Compound, Symmetry, System, Functional, Remark, Result
Y3BiO7, P-1, "W on Bi's site, site 1a at 0 0 0, in equilibrium with the phases into which the crystal would decompose", r²SCAN with HSE06 band edges, -, E_form (EF at midgap) 0.11 eV
tetragonal Ca₃YCo₈P₈, P4/mmm, -, r²SCAN with spin–orbit coupling, -, Y orbital moment for magnetization along the c axis 0.004 μB; Y orbital magnetic moment (spin quantization axis along a) 0.008 μB
cubic ZnSe₂(110) on an orthorhombic LaYO₃(001) substrate, -, -, r²SCAN+rVV10, -, interface dipole potential step ΔV 0.98 eV
AlMgO glass (atomic ratio Al:Mg:O = 28.6:14.3:57.1), -, interstitial Ag (Agᵢ), hybrid DFT (HSE06), this method failed its lab check; a learned potential made the glass; the carrier often lies away from the defect, site-to-site spread (1σ) of the (+3/+2) transition level above the valence band maximum 0.46 eV; site-to-site spread (1σ) of the (+3/+1) transition level above the valence band maximum 0.15 eV
monoclinic Sc₈CoPd₂, C2/m, -, r²SCAN with spin–orbit coupling, -, orbital magnetic moment of cobalt with spins along [1 0 0.18] 0.044 μB
rhombohedral Tl₃Y₃USe₈, R3̄m, -, r²SCAN+rVV10, -, Tl 6s orbital occupancy per atom 1.9; band center ε_6s − E_VBM of occupied Tl states -4.67 eV; Tl 6p orbital occupancy per atom 0.9; Y 4d orbital occupancy per atom 1.8; U 6d orbital occupancy per atom 2.3; U 5f orbital occupancy per atom 2.9
tetragonal La₂IrPdAs₂O₂, P4̄m2, -, DFT (r2SCAN), -, Ir quadrupolar coupling constant CQ (absolute value) 42.9 MHz; Ir NQR frequency ν_NQR (highest line) 21.4 MHz
Ce2NHCl2, Ibam, -, DFT (r2SCAN), -, H 1s orbital occupancy per atom 1.2; band center ε_1s − E_VBM of occupied H states -4.22 eV; Cl 3p orbital occupancy per atom 5.4; band center ε_3p − E_VBM of occupied Cl states -5.51 eV
Sc9Mg5Ni4, P4/mmm, -, DFT (r2SCAN), -, number of electrons outside the atoms per formula unit 0.31
rhombohedral Sc₂HfN₂, R3̄m, -, DFT (r2SCAN), -, σ_abs/V for a small spherical nanoparticle in water at λ = 400–700 nm 29 μm²/μm³; σ_abs/V for a small spherical nanoparticle in water at λ = 700–1350 nm 5.6 μm²/μm³
monoclinic KIrCl₄, C2/c, 193Ir Mössbauer spectrum, r²SCAN+rVV10, -, nuclear quadrupole splitting of Ir 1.51 mm/s; Vzz(Ir) 9.78 ×10²¹ V/m²; ηQ(Ir) 0.06
orthorhombic perovskite SrZrO₃, Pnma, Nb-on-Zr substitution (Nb_Zr), r²SCAN with HSE06 band edges, further charges may be stable, "ZPL energy for hole capture by the 0 charge state 4.51 eV; E_rel (h⁺ capture at q = 0) 0.97 eV; average vibrational quantum for hole capture by a center of charge 0 84 meV; emission peak energy for radiative hole capture in charge state 0 3.55 eV; PL FWHM (300 K, hole capture, initial charge 0) 0.70 eV"
triclinic Cs₂HgBe₂I₆, P1̄, -, r²SCAN+rVV10, -, Vzz(Hg) -6.84 ×10²¹ V/m²; ηQ(Hg) 0.57
monoclinic CsK₂OsBr₈, P2/m, 189Os Mössbauer spectrum, r²SCAN+rVV10, -, eQV_zz(Os) 25.33 mm/s; Vzz(Os) 35.6 ×10²¹ V/m²; ηQ(Os) 0.08
hexagonal Ba₃Sr₃AgZn₂, P6̄2m, -, DFT (r2SCAN), -, Zn quadrupolar coupling constant CQ (absolute value) 5.47 MHz; Zn NQR frequency ν_NQR (highest line) 1.64 MHz
CsTa3O6(SeO3)2, P-3m1, "W on Ta's site, site 2d at 1/3 2/3 0.3, in the growth that favours it most", r²SCAN with HSE06 band edges, -, formation energy in the +1 charge state with the Fermi level at the valence band maximum -2.58 eV; formation energy in the 0 charge state with the Fermi level at the valence band maximum 0.80 eV; formation energy in the -1 charge state with the Fermi level at the valence band maximum 4.75 eV; formation energy in the -2 charge state with the Fermi level at the valence band maximum 7.76 eV